Computed values

Compound & Space group & Method & Result \\
\hline
Ca$_{16}$BiSi$_{7}$O$_{31}$F & Pm & a learned potential, on a structure that the potential relaxed and DFT didn't & V$_{MLIP}$ (MLIP-relaxed geometry, not DFT-relaxed) 13.92 Å^3/atom; energy of formation ΔE$_{f}$ from a machine-learned interatomic potential at the geometry optimized with that potential rather than DFT -3.340 eV/atom; ΔE$_{MLIP}$ vs. competing phases (MLIP-relaxed, not DFT-relaxed) 28 meV per atom \\
SrReO$_{4}$ & P2$_{1}$/c & r2SCAN & ρ$_{calc}$ 6.49 g/cm3; E$_{compound}$ − E$_{competing}$ phases 25 meV per atom; crystal binding energy relative to isolated atoms 5.80 eV/atom \\